Calculated properties

Ge2O3 in R-3 by r²SCAN and r²SCAN+rVV10 -> electronic permittivity 4.06, ionic permittivity 5.98, refractive index 2.01, birefringence 0.094, reflectance below the gap 0.113, electronic polarisability 7.96 Å³ per formula unit
Ag6MgF8 in R-3 by DFT-r2SCAN -> electronic permittivity 3.59, ionic permittivity 7.67, refractive index 1.90, birefringence 0.066, reflectance below the gap 0.096, electronic polarisability 22.5 Å³ per formula unit
orthorhombic RuTe2 by DFT-HSE06 -> electronic permittivity 14.9, refractive index 3.86, birefringence 0.442, reflectance below the gap 0.347, electronic polarisability 13.6 Å³ per formula unit
ScInW2O8 in P-3m1 by DFT-HSE06 -> electronic permittivity 3.26, refractive index 1.80, birefringence 0.071, reflectance below the gap 0.082, electronic polarisability 22.1 Å³ per formula unit
RbNi(CN)2Br in I4/mmm by r²SCAN and HSE06 (remark: has imaginary modes) -> electronic permittivity 3.03, refractive index 1.74, birefringence 0.032, reflectance below the gap 0.073, electronic polarisability 13.8 Å³ per formula unit, highest polar longitudinal frequency 2202 cm-1
Ca2ZnAsP in Cmc21 by DFT-HSE06 -> electronic permittivity 8.36, refractive index 2.89, birefringence 0.052, reflectance below the gap 0.236, electronic polarisability 19.3 Å³ per formula unit
Ag2CdSiTe2Se2 in Fmm2 by r²SCAN and r²SCAN+rVV10 -> electronic permittivity 8.33, ionic permittivity 2.95, refractive index 2.89, birefringence 0.103, reflectance below the gap 0.236, electronic polarisability 38.0 Å³ per formula unit
NaSn(HPO4)F in Pnma by r²SCAN and r²SCAN+rVV10 -> electronic permittivity 2.94, refractive index 1.72, birefringence 0.136, reflectance below the gap 0.069, electronic polarisability 10.7 Å³ per formula unit, highest polar longitudinal frequency 3444 cm-1